{"compound": "Pca2_1 Hf0.5Zr0.5O2 (011) slab in vacuum (8 cation layers)", "system": "P ∥ c, alt. Hf/Zr planes, O swapped for 2 F on both sides, 2× per side per 37 Å²", "method": "r2SCAN+rVV10", "remark": "not checked against measurements", "E_rel of the parent crystal (reference: bulk monoclinic P21/c) [meV per cation]": 38.7, "ΔE_vac (P+ surface minus P− surface) [eV]": -1.66}
{"compound": "c-ZrO2 (110) slab in vacuum (Fm-3m, 8 cation layers)", "system": "after adsorption of 3 H2O per 36 Å² on each of the two surfaces", "method": "r2SCAN+rVV10", "remark": "not checked against measurements", "E_rel of the parent crystal (reference: bulk monoclinic P21/c) [meV per cation]": 138.1}
{"compound": "Pca2_1 HfO2 (001) slab in vacuum (6 cation layers)", "system": "polar c axis, 2 HCl adsorbed on each surface per 26 Å² cell, surfaces labeled by the as-cut polarization", "method": "PBEsol on r2SCAN+rVV10 geometries", "remark": "not checked against measurements", "E_rel of the parent crystal (reference: bulk monoclinic P21/c) [meV per cation]": 60.0}